PW6B95-D3(BJ)//ωB97X-D3(BJ) gives the product complex of the gas-phase ligand exchange Cu(iPr-amd) + SiH(CH3)3 → CuH + Si(CH3)3(N(C(CH3)(NCH(CH3)2))(CH(CH3)2)) (singlet; iPr-amd: N,N'-diisopropylacetamidinate) (remark: not checked against measurements) an enthalpy at 298 K relative to the separated reactants of -125.1 kJ/mol.

PBE0-D3(BJ)//ωB97X-D3(BJ) gives the reactant complex (RC) of Ti(CH3CH(CH3)O)4 + CH3OH → Ti(CH3CH(CH3)O)3(CH3O) + CH3CH(CH3)OH, a gas-phase protolysis (2S+1 = 1) (remark: not checked against measurements) an enthalpy at 298 K relative to the separated reactants of -30.4 kJ/mol.

PW6B95-D3(BJ)//ωB97X-D3(BJ) gives the encounter complex in the gas-phase protolytic reaction of Al(OH)2F with H2O yielding Al(OH)3 and HF (2S+1 = 1) (remark: not checked against measurements) an enthalpy at 298 K relative to the separated reactants of -98.1 kJ/mol.

r2SCAN-D4//ωB97X-D3(BJ) predicts that the gas-phase encounter complex of MoO2Br2 and Si(NH2)4 leading to MoO2(NH2)Br and SiBr(NH2)3 (singlet; second reactant: a molecular model of an amino group; surface modeled: silicon nitride) (remark: not checked against measurements) has an enthalpy at 298 K relative to the separated reactants of -92.8 kJ/mol.